{"formula": "HfPt5In2", "sg": "I4/mmm", "case": "(001) surface, sites: 2", "xc": "RPA, on RPBE's structures", "E_ads^RPA(CO) [eV]": -0.04}